- otherwise bare GaAs(110), reaction PH3(g) + Cl* → PH2* + HCl(g) (exchange with a surface group; the molecule's H atom bonds to the surface group's Cl atom, and the rest of the molecule stays on the surface) at a surface Ga atom, adjacent As-H group, surface supercell of 1.35 nm²: r2SCAN+rVV10 (remark: not checked against measurements) E<sub>ads</sub> before reaction (negative = bound) -1.06 eV, reaction energy after desorption of the gaseous product, relative to the separated reactants 1.03 eV, E<sub>rxn</sub> with the gaseous product still adsorbed, relative to the separated reactants 0.62 eV, energy required to desorb the gaseous product 0.41 eV
- rutile TiO2 (space group P42/mnm), Y on Ti's site, charge 0, spin 1/2, about C1 symmetry, nucleus: O with 3 Ti at 1.93 to 2.04 Å, 2.73 Å from the atom with the most spin: r2SCAN on HSE06 geometries ¹⁷O nuclear quadrupole coupling e²Qq/h 1.40 MHz, Voronoi spin population of the atom 0.039 electrons
- orthorhombic IrSi (space group Pnma), freestanding (001) thin film (t = 1.88 nm), 24 atomic planes, both surfaces ending in Si 0.89 Å above the adjacent Ir plane as cut: DFT (r2SCAN) relaxed interlayer distance between layers 1 and 2 from the top 0.787 Å, relaxed interlayer distance between layers 2 and 3 from the top 0.441 Å, relaxed interlayer distance between layers 3 and 4 from the top 0.948 Å
- cubic W (space group Im-3m), Al_W-O_i pair, 108-site cell, d<sub>pair</sub> = 4.28 Å, 1 host neighbor in common, CN(O–W) = 4: PBEsol on rescaled r2SCAN geometries (remark: not checked against measurements; the interaction reaches far, so further shells and periodic images may matter) binding energy E<sub>b</sub> (positive values indicate an attractive interaction) -0.011 eV
- SiH<sub>2</sub>CH<sub>3</sub> adsorbate on CoSi<sub>2</sub>(111) (Si termination) precovered with acetylacetonate at 3.4 nm⁻², 1.49 nm² cell, acac: acetylacetonate: rev-vdW-DF2 (remark: the surface itself rearranges; the layer has a lower arrangement that the search missed) net atoms-in-molecules (AIM) charge of the adsorbate -0.07 e, ΔΦ (after minus before adsorption) 0.09 eV, maximum harmonic vibrational wavenumber of the adsorbate 3097 cm⁻¹
- one Sr atom on suspended single-layer 1T-TiS<sub>2</sub> with a closest-spaced pair of V_S, one per face, at the highest point of the minimum-energy path through the sheet: r2SCAN+rVV10 magnitude of z relative to the sheet midplane 0.13 Å, Bader charge on the Sr atom 1.50 e, minimum Sr–S distance 2.82 Å, minimum Sr–Ti distance 3.20 Å, deformation energy, E<sub>def</sub>, of the 2D sheet 2.66 eV
- aqueous conversion of [Co(C4H5NO4)(H2O)3] (octahedral, quartet, ligand bound by 1 amine N and 2 carboxyl O) to [Co(C4H5NO4)(H2O)4] (octahedral, quartet, ligand bound by 1 amine N and 1 carboxyl O), balanced by liquid water; ligand, in any protonation state: L-aspartate: PBE0-D3(BJ)/SMD//B3LYP-D4 with no outer waters (remark: not checked against measurements) standard Gibbs energy change (ΔG°, 25 °C) 19.0 kJ mol⁻¹
- gas-phase reaction SiHI<sub>2</sub>OCH<sub>3</sub> + CH<sub>3</sub>OH → SiI<sub>2</sub>(OCH<sub>3</sub>)<sub>2</sub> + H<sub>2</sub>: ωB97X-D3(BJ) entropy of reaction at 298 K and 1 bar -54.8 J/(mol K), zero-point energy correction to the reaction enthalpy -18.0 kJ mol⁻¹
- Pt (space group Fm-3m), in tension along [111], other stresses relaxed: RPBE (remark: sensitive to the electronic smearing; past the first instability in r2SCAN) true stress in tension at 5% strain 6.99 GPa, true stress in tension at 7.5% strain 10.4 GPa, true stress in tension at 10% strain 13.3 GPa, true stress in tension at 12.5% strain 15.8 GPa, true stress in tension at 15% strain 17.7 GPa, true stress in tension at 17.5% strain 19.1 GPa
- second intermediate in the aqueous cleavage of the Ge-Ge bond of Ge(GeH3)(OH)2-GeH3 (a cluster model of germanium) by F⁻, 4 further explicit waters, etchant at 1 mol/L, associative path; at this point: with the bond broken and a new group on the center: B3LYP-D4/C-PCM length of the Ge–Ge bond to the leaving group 4.127 Å, Ge–F distance to the incoming group 1.794 Å, angle subtended at the central atom by the added group and the leaving group 148 degrees
- trigonal Al<sub>3</sub>Ni<sub>2</sub> (space group P-3m1), vacancy-assisted Li migration, substitutional on the Al site, paired with V_Al: optB86b-vdW on r2SCAN geometries (remark: not checked against measurements; the host rearranges differently round the pair and the lone vacancy; in the lowest pair an atom of Ni has filled the Al vacancy and left its own site empty) binding energy of the solute–vacancy pair (positive values mean binding) 0.11 eV
- gas-phase dissociation SiEt(NMe2)2 → Si(NMe2)2 + C2H5: CCSD(T)//ωB97X-D3(BJ) (remark: not checked against measurements) bond cleavage energy at 0 K 1.56 eV
- reaction Mo(N(CH3)2)4* → Mo(N(CH3)2)3* + N(CH3)2* on Si-terminated tetragonal MoSi2(112) precovered with 1.2 N(CH3)2 per nm², periodic surface cell of 1.65 square nanometres: rev-vdW-DF2 (remark: this method puts whole depositions too far uphill) energy of reaction with all species adsorbed separately -2.42 eV
- wurtzite-structure AlN containing 8.33 at.% indium and 8.33 at.% yttrium relative to total cations, no applied stress, one quasirandom Al<sub>40</sub>In<sub>4</sub>Y<sub>4</sub>N<sub>48</sub> supercell, lowest-energy route found for polarity inversion of 48 f.u., path unconstrained: HSE06 on r2SCAN+rVV10 geometries (remark: not checked against measurements) ferroelectric switching barrier 79.6 meV per formula unit
- monoclinic HfO<sub>2</sub> (space group P2<sub>1</sub>/c), N-Sn pair (N<sub>O</sub>–Sn<sub>Hf</sub>), minimum-energy configuration at every charge state: hybrid DFT (HSE06) (remark: its two charges lie on unlike sites or axes; not checked against measurements) (+/−) transition level above the valence band 1.73 eV, pressure coefficient of the energy separation from the VBM up to the (+1/-1) level 4 meV/GPa, linear pressure coefficient of E<sub>CBM</sub> − ε(+1/-1) -3 meV/GPa
- the second transition state in the aqueous cleavage of the Si-N bond of Si(NH2)3-NHSiH3 (a cluster model of silicon nitride) by water (helped by H3PO4), 3 further explicit waters, etchant at 1 mol/L, associative path; at this point: 2 H transfers: ωB97M-V/SMD//B3LYP-D4 Si-N Wiberg bond order (bond to the leaving group) 0.81, partial charge on the central Si from IAO population analysis 1.73 e, leaving-nitrogen IAO charge -1.18 e
- ZrHfO<sub>4</sub> (space group Pc), Ti-Y pair (Ti<sub>Hf</sub>–Y<sub>Hf</sub>), polar orthorhombic phase, Hf and Zr in alternate (001) planes, charge 0, spin 1/2, about C1 symmetry, nucleus: O with 1 Hf at 2.13 Å, 1 Ti at 2.14 Å, 1 O at 2.26 Å and 1 Zr at 2.27 Å, with the most spin: r2SCAN on HSE06 geometries (remark: a lower, rearranged state exists; in a test radical the isotropic part was over 25% off the all-electron value) isotropic hyperfine parameter a for ¹⁷O -87.9 MHz, ¹⁷O anisotropic hfi parameter (A∥ − a)/2 -88.4 MHz
- indium zinc oxide (amorphous, 2 In per 1 Zn), metal atom (of those within 4 Å) whose 1s level changes most at an O vacancy (charge +2): r2SCAN ΔSCF (remark: not checked against measurements; a learned potential made the glass; some sites aren't minima in HSE06; some sites include a lasting rearrangement of the glass) 1-sigma scatter of the In 3d core-electron binding energy shift (ΔCEBE) across 24 sites where the atom concerned is indium 0.22 eV
- ZnO with dual cation substitution by Li (8.33%) and Sc (8.33%) in the layered-hexagonal (h-BN-type) phase, layers held planar, stress-free, Zn<sub>40</sub>Li<sub>4</sub>Sc<sub>4</sub>O<sub>48</sub> SQS supercell, one configuration: HSE06 on r2SCAN+rVV10 geometries (remark: not checked against measurements) ΔE vs. wurtzite (B4) 65.9 meV per formula unit
- bismuth at the Σ9 (114)[1-10] symmetric tilt grain boundary in fcc copper, area per solute atom of 1.08 nm²: DFT (r2SCAN) (remark: only its sign was checked against measurements) effect of solute on work of separation, per solute atom, Rice-Wang (positive = cohesion-enhancing, negative = embrittling), ground-state solute site on either fracture surface -2.09 eV, segregation-induced change in ideal work of fracture per unit area, solute at its most stable site on either fracture surface -0.31 J/m2
- gas-phase ion-pair formation e⁻ + NbCl5(NMe3) → NbCl4(NMe3)⁺ + Cl⁻ + e⁻: ωB97M-V//ωB97X-D3(BJ) (remark: not checked against measurements) thermodynamic energy threshold E<sub>thr</sub> at 0 K 6.33 eV
- an extra La atom in amorphous SiO2 of low density, charge +1, Fermi level at mid-gap, mean over cells' lowest sites: PBEsol on r2SCAN geometries (remark: not checked against measurements; the glass is a bond-switching model) E<sub>sol</sub> (ref. bulk La) -1.14 eV, solution energy relative to an isolated La atom -5.88 eV
- cubic Y<sub>2</sub>O<sub>3</sub>, Ca-Ge pair (Ca<sub>Y</sub>–Ge<sub>Y</sub>), charge +1, spin 1/2, on the Y site with 6 O at a mean 2.28 Å and the Y site with 6 O at a mean 2.28 Å, about C1 symmetry, nucleus: Y with 6 O at 2.24 to 2.36 Å, 4.95 Å from the atom with the most spin: r2SCAN on HSE06 geometries Voronoi spin population of the atom 0.002 electrons
- NH<sub>2</sub>/NH-terminated β-Si<sub>3</sub>N<sub>4</sub>(0001) (6.0 and 6.0 nm⁻², respectively), reaction N-SiH2(NHtBu)* + H → N-SiH(NHtBu)* + H2 (hydrogen abstraction by a radical; following N-H* + SiH2(NHtBu)2 → N-SiH2(NHtBu)* + tBuNH2; the grafted Si is bonded to one NH of the surface), computational cell spanning 1.50 nm^2: RPBE//r2SCAN+rVV10 (remark: not checked against measurements) ΔE from infinitely separated reactants to infinitely separated products -0.72 eV, net energy change from isolated reactants to isolated products at the most favorable site examined -0.97 eV, net energy change for adsorption plus surface reaction, starting from separated reactants and excluding product desorption -0.72 eV, ΔE<sub>des</sub> (gaseous product) 0.00 eV